First-principles data

Formula	Functional	Remark	E$_{a}$ relative to separately adsorbed reactants [eV]
bimolecular surface reaction of Al(CH$_{3}$)$_{3}$F and MoF$_{5}$ adsorbates to Al(CH$_{3}$)$_{2}$F and Mo(CH$_{3}$)F$_{5}$ adsorbates on the (110) face of molybdenum	r2SCAN+rVV10//rev-vdW-DF2	the same calculation in rev-vdW-DF2 missed its lab check; the barrier may be far too high, as the path may not begin at the reactant's lowest pose; only an estimate, as no saddle converged; a reactant or product has no intact minimum	1.61